{"formula": "Mo₂ZrC", "sg": "No. 139", "xc": "r2SCAN, from the Fermi surface", "mean plasma frequency [eV]": 4.07}
{"formula": "NiZr₃N", "sg": "No. 63", "xc": "r2SCAN+rVV10, from the Fermi surface", "mean plasma frequency [eV]": 3.33}
{"formula": "Sn₆Nb₆Y", "sg": "No. 191", "xc": "r2SCAN, from the Fermi surface", "mean plasma frequency [eV]": 2.17}
{"formula": "MnK₂P₂", "sg": "No. 72", "xc": "r2SCAN, from the Fermi surface", "mean plasma frequency [eV]": 2.12}
{"formula": "TiPr₃Sb₅", "sg": "No. 193", "xc": "r2SCAN+rVV10, from the Fermi surface", "mean plasma frequency [eV]": 3.26}
{"formula": "NiMnCaGe₂", "sg": "No. 129", "xc": "r2SCAN, from the Fermi surface", "mean plasma frequency [eV]": 3.31}
{"formula": "Pd₂MnAs", "sg": "No. 225", "xc": "r2SCAN, from the Fermi surface", "mean plasma frequency [eV]": 5.18}
{"formula": "Bi₂PdBa", "sg": "No. 63", "xc": "r2SCAN, from the Fermi surface", "mean plasma frequency [eV]": 3.35}
{"formula": "Tl₃Sc₅", "sg": "No. 140", "xc": "r2SCAN, from the Fermi surface", "mean plasma frequency [eV]": 1.72}
{"formula": "CaY4Ge3", "sg": "P-31m", "xc": "r2SCAN, from the Fermi surface", "mean plasma frequency [eV]": 0.60}
{"formula": "tetragonal Ni₂BaP₄", "xc": "r2SCAN, from the Fermi surface", "mean plasma frequency [eV]": 3.59}
{"formula": "ZrTaTe6", "sg": "P21/m", "xc": "r2SCAN+rVV10, from the Fermi surface", "mean plasma frequency [eV]": 4.10}